Simulation summary

Bi$_3$O$_4$I in #123
functional: r²SCAN+D4
ε$_s$: 39.6